DFT results

When Fe2F7 (#74) is calculated with r²SCAN+U, the volume per atom is 13.7 Å^3/atom.
When Rh3AlBi2 (#189) is calculated with r2SCAN, the volume per atom is 20.1 Å^3/atom.
When Li6GeSbS2 (#139) is calculated with vdW-DF3-opt2, the volume per atom is 16.9 Å^3/atom.
When Li2CuVSe2S2 (#3) is calculated with r2SCAN, the volume per atom is 24.9 Å^3/atom.
We ran r2SCAN on Ta3NbN4 (#187) and found that its volume per atom is 10.8 Å^3/atom.
When NbPo3 (Cmcm) is calculated with r²SCAN+rVV10, the volume per atom is 29.4 Å^3/atom.
We ran r2SCAN on ReAl2 (#180) and found that its volume per atom is 14.3 Å^3/atom.
We ran PBEsol on Pr2Zn4AsSe3S2 (#160) and found that its volume per atom is 23.1 Å^3/atom.